DFT results

intermetallic HfRhNiCu [Pmmm, #47], -1.6% equibiaxial strain in (001) by DFT (PBEsol) => near-Fermi-level density of states (DOS, window half-width ≈ 0.2 eV) 0.265 states/eV per atom, mean Fermi speed 3.013 10⁵ m/s, E_strain 7.006 meV per atom, mean biaxial stress (tension positive) -5.348 GPa
intermetallic NbPd [P4/nmm, #129] by MS-B86bl => near-Fermi-level density of states (DOS, window half-width ≈ 0.2 eV) 0.728 states/eV per atom, mean Fermi speed 3.876 10⁵ m/s
TiSi3C4 [P3m1], +1.6% uniaxial strain along [1-100] by PBEsol on HSE06 bands+SOC => directionally averaged hole mobility at 300 K 163.6 cm² V⁻¹ s⁻¹, 300 K mobility of holes in the loading direction 82.48 cm² V⁻¹ s⁻¹, μp (⊥ stress, avg., 300 K) 204.2 cm² V⁻¹ s⁻¹
hafnium sulfide HfS3 [P2_1/m, #11], +1.8% shear, axes [100] and [010] by HSE06+D3 => computed energy band gap 1.88 eV [experimental value: unstrained HfS3 (ZrSe3 type, P21/m): optical gap 2.8 eV (optical absorption)]
intermetallic PdAuCu [I4mm, #107] by DFT (PBEsol) => formation energy from the elements -0.11 eV per atom
intermetallic NbNi2 [Cmcm, #63], +0.8% equibiaxial strain in (001) by DFT (PBEsol) (remark: without LO-TO splitting) => top zone-centre optical mode 243 1/cm
magnesium scandium platinum boride Mg2Sc2Pt4B [I4/mmm, #139] by PET-OMat-S (machine-learned potential) => formation energy from the elements -0.77 eV per atom
Cs2Ca2AsBi [P4mm] by DFT (r2SCAN) => formation energy from the elements -0.98 eV per atom
V6IrGe [Pm-3] by DFT (r2SCAN) => ρ(300 K) 99.1 μΩ-cm
strontium thallium gallium phosphide SrTlGaP2 [C2/m, #12] by hybrid DFT (HSE06) => computed energy band gap 0.36 eV
Zn2SnGeN4 [I-4, #82] by AK13 => hole conductivity effective mass (directional harmonic mean) 0.620 m0
calcium titanium oxide Ca2TiO4 [Pbam, #55] by SevenNet-0 (machine-learned potential) => B0 128 GPa